Task: estimate the rVV10 result for V_Te^× (next to 4 Cd) in HgCd4SeTe4 (Cm) (30-site supercell, all Δμ = 0 relative to the elemental phases) (remark: doubtful: it includes the strain energy of another functional's geometry).
Answer: formation energy 1.9 eV

Task: estimate the hybrid DFT (HSE06) result for CuPt3Co2 (P4/mmm).
Answer: net magnetization 0.9 μB per atom